Computed values

- PtMn$_3$ in Pm$\bar{3}$m, (311) facet, film 4.3 angstroms in thickness: PBEsol (remark: doubtful) avg. NN distance r$_{NN}$ 2.385 angstrom, geometric slab thickness excluding atomic radii 3.484 angstrom, shortest nearest-neighbor distance 2.247 angstrom
- SrPdP in P213, (001) surface, 12.7 Å film: r2SCAN avg. NN distance r$_{NN}$ 2.556 angstrom, geometric slab thickness excluding atomic radii 11.80 angstrom, shortest nearest-neighbor distance 2.257 angstrom
- Mg6RhAg in I4/mmm, (100) surface, 9.1 Å film: r2SCAN avg. NN distance r$_{NN}$ 2.775 angstrom, geometric slab thickness excluding atomic radii 7.048 angstrom, shortest nearest-neighbor distance 2.595 angstrom
- Pt3SSe3Te2 in Cm, (010) surface, 3.9 Å film: PBEsol avg. NN distance r$_{NN}$ 2.390 angstrom, geometric slab thickness excluding atomic radii 6.135 angstrom, shortest nearest-neighbor distance 2.271 angstrom
- VS in Pnma, (110) surface, 5.5 Å film: r2SCAN (remark: doubtful) avg. NN distance r$_{NN}$ 2.346 angstrom, geometric slab thickness excluding atomic radii 6.136 angstrom, shortest nearest-neighbor distance 2.309 angstrom
- AuNb$_2$Ta$_3$ in P4/mmm, (101) facet, film 12.6 angstroms in thickness: r2SCAN avg. NN distance r$_{NN}$ 2.759 angstrom, geometric slab thickness excluding atomic radii 11.24 angstrom, shortest nearest-neighbor distance 2.605 angstrom
- ordered Cd$_{0.8}$Zn$_{0.2}$O in R3m, (11$\bar{2}$0) facet, film 5.2 angstroms in thickness: PBEsol avg. NN distance r$_{NN}$ 2.034 angstrom, geometric slab thickness excluding atomic radii 3.624 angstrom, shortest nearest-neighbor distance 1.845 angstrom
- Sc$_2$CF$_2$ in R$\bar{3}$m, sheet, N = 2 layers: HSE06+D3 avg. NN distance r$_{NN}$ 2.212 angstrom, separation of the outermost nuclei along the surface normal 12.01 angstrom, average layer-to-layer distance 7.224 angstrom